Calculated properties

solid Mg(C5Me5)(C2H12B2N)(thf) (C2H12B2N has SMILES [BH3-][N+]([BH3-])(C)C), molecular solid, P21/c, 4 f.u. per primitive cell | rev-vdW-DF2 | average Mg–O bond length: 2.086 angstrom | average Mg–C bond length: 2.407 angstrom | average Mg–B bond length: 2.507 angstrom | shortest intermolecular C···H distance: 2.59 angstrom | shortest intermolecular C···B distance: 3.36 angstrom | shortest intermolecular B···H distance: 2.95 angstrom